## single gold adatom at the B-type step edge, with its triangular microfacet, on iridium (111)
transition-state theory on r2SCAN+rVV10 results
remark: this method missed its lab check on barriers; the program warned about an electronic state
rate per path of descending the step by a hop (25 °C): 3.5e+07 s⁻¹
rate per path of descending the step by a hop (100 °C): 2.8e+08 s⁻¹
rate per path of descending the step by a hop (250 °C): 3.1e+09 s⁻¹
rate per path of descending the step by a hop (400 °C): 1.2e+10 s⁻¹

## single Ru adatom at a type-A step edge (square microfacet) of Au(111)
transition-state theory on RPBE with r2SCAN+rVV10's prefactor results
remark: the same calculation in r2SCAN+rVV10 missed its lab check on barriers; the adatom is metastable, as it's lower once it enters or rearranges the surface
rate per path of descending the step by a hop (25 °C): 2200 s⁻¹
rate per path of descending the step by a hop (100 °C): 150000 s⁻¹
rate per path of descending the step by a hop (250 °C): 1.8e+07 s⁻¹
rate per path of descending the step by a hop (400 °C): 2.6e+08 s⁻¹

## Fe/Rh(100), single adatom at a close-packed step
transition-state theory on PBEsol results
remark: the same calculation in r2SCAN+rVV10 missed its lab check on barriers
rate per path of descending the step by a hop (25 °C): 3.1e-10 s⁻¹
rate per path of descending the step by a hop (100 °C): 8.4e-06 s⁻¹
rate per path of descending the step by a hop (250 °C): 0.97 s⁻¹
rate per path of descending the step by a hop (400 °C): 620 s⁻¹

## single Cr adatom at a type-A step edge (square microfacet) of Pd(111)
transition-state theory on r2SCAN+rVV10 with PBEsol's prefactor results
remark: this method missed its lab check on barriers; the slab's magnetism may be an artefact
rate per path of descending the step by a hop (25 °C): 560 s⁻¹
rate per path of descending the step by a hop (100 °C): 49000 s⁻¹
rate per path of descending the step by a hop (250 °C): 7.8e+06 s⁻¹
rate per path of descending the step by a hop (400 °C): 1.3e+08 s⁻¹